| formula | space group | method | result |
|---|---|---|---|
| K$_{2}$SrZrTe$_{4}$ | P2/m | r²SCAN+rVV10 | volume 35.5 Å³ per atom |
| Ti$_{2}$MoRu | P4/mmm | DFT (r2SCAN) | absorption of a small sphere in water (400 to 700 nm) 10 μm²/μm³; absorption of a small sphere in water (700 to 1350 nm) 5.1 μm²/μm³ |
| Ti$_{4}$IrN$_{2}$ | Cmcm | DFT (r2SCAN) | elastic constant (C44) 107 GPa; elastic constant (C55) 146 GPa; elastic constant (C66) 160 GPa |
| K$_{2}$Zn$_{2}$AsP | P-6m2 | r²SCAN+rVV10 | mean Bader charge (K) 0.76 e; mean Bader charge (Zn) 0.40 e; mean Bader charge (As) -1.12 e; mean Bader charge (P) -1.21 e |
| Mg$_{6}$Pd$_{5}$Cu | Immm | DFT (r2SCAN) | reflectance (450 nm) 50 %; reflectance (550 nm) 66 %; reflectance (633 nm) 76 %; reflectance (650 nm) 78 % |
| LaCu$_{3}$Ni$_{4}$O$_{12}$ | Im-3 | DFT (r2SCAN) | mean spins with what they induce (Ni) 1 μB |
| Cd$_{5}$Mn$_{3}$Cl$_{16}$ | Cm | r²SCAN+U+rVV10 | formation energy -1.45 eV per atom |
| SnPO3F | P21/c | r²SCAN+rVV10 | electron mass (at 10° from a) 0.54 m_e; electron mass (at 10° from the normal to the ab plane) 0.75 m_e; electron mass (along b) 0.77 m_e |
| CsTl$_{2}$Cu$_{2}$F$_{7}$ | I4/mmm | r²SCAN+U | energy above hull 36 meV/atom; density 6.86 g/cm³; formation energy with spin-orbit coupling -2.053 eV/atom |
| Pb$_{2}$MgWO$_{6}$ | Fm-3m | DFT (r2SCAN) | electron density of states mass 2.7 m_e; effective density of conduction states at 300 K 1.1e+20 per cm³; distance to the next conduction band 0.00 eV; hole mass 0.53 m_e; hole density of states mass 1.2 m_e; effective density of valence states at 300 K 3.3e+19 per cm³ |
| Mg$_{2}$Ag$_{3}$Al | Cmcm | DFT (r2SCAN) | mean Bader basin volume (Mg) 6.4 Å³; mean Bader basin volume (Ag) 24.1 Å³; mean Bader basin volume (Al) 20.7 Å³ |
| CaAg$_{2}$SnS$_{4}$ | I-42m | r²SCAN + SOC | valence spin splitting 0.00 meV; valence spin splitting coefficient α 0.09 eV Å; conduction spin splitting 0.00 meV |
| Ta$_{3}$GaN | Cmcm | DFT (r2SCAN) | field gradient Vzz (Ga) -3.29 ×10²¹ V/m²; field gradient's asymmetry (Ga) 0.36; quadrupole coupling size (Ga) 13.6 MHz; highest NQR line (Ga) 6.95 MHz; field gradient Vzz (N) -2.05 ×10²¹ V/m²; field gradient's asymmetry (N) 0.77 |
| In$_{4}$GeSb$_{2}$Po | I-42m | r²SCAN+rVV10 | band centre from the Fermi level (filled shells, Po 6p) -2.75 eV |
| Ba$_{4}$GdSbO$_{8}$ | Cmmm | DFT (r2SCAN) | electron effective mass 0.57 electron masses |
| GeSiCl | P-3m1 | hybrid DFT (HSE06) | computed least direct gap 1.85 eV; computed band gap with spin-orbit coupling 1.73 eV |